formula, symmetry, case, theory, remark, result
copper vanadium oxide CuV2O4, Fd-3m, -, DFT-r2SCAN, not the ground state, DOS within ~0.4 eV of EF 0.604 states/eV per atom; spin polarisation of the electronic states near the Fermi level 98.96 %; maximum site-projected spin moment 1.400 Bohr magnetons
intermetallic Mg2CdNd, Fm-3m, -, HSE12, "doubtful: the run may have ended in a false, metastable or unconverged electronic or spin state", DOS within ~0.4 eV of EF 0.958 states/eV per atom; spin polarisation of the electronic states near the Fermi level 61.48 %; maximum site-projected spin moment 3.808 Bohr magnetons
tantalum gallium carbide Ta3GaC2, P6_3/mmc, -, r2SCAN+SOC, -, DOS within ~0.4 eV of EF 0.202 states/eV per atom
lanthanum lutetium cobalt silicide LaLuCo2Si2, Imma, -1.2% uniaxial deformation along [100], TM, -, DOS within ~0.4 eV of EF 0.504 states/eV per atom
NaLi2S9, Imm2, -, DFT-r2SCAN, -, DOS within ~0.4 eV of EF 0.171 states/eV per atom; ω_max(Γ) of the simulation cell 567.4 cm⁻¹
intermetallic V2Pd5Pt, I4/mmm, -, DFT-PBEsol, -, DOS within ~0.4 eV of EF 1.008 states/eV per atom; spin polarisation of the electronic states near the Fermi level 73.32 %; modulus of rigidity (Hill average) 100.9 GPa; Young's modulus (Voigt–Reuss–Hill average) 263.0 GPa; ω_max(Γ) of the simulation cell 252.4 cm⁻¹; maximum site-projected spin moment 1.312 Bohr magnetons
zirconium aluminum gallium carbide Zr6AlGa2C3, C2/m, -, AM05, -, DOS within ~0.4 eV of EF 0.408 states/eV per atom
As2Bi6La3Sb, C2/m, -, DFT-PBEsol, -, DOS within ~0.4 eV of EF 0.546 states/eV per atom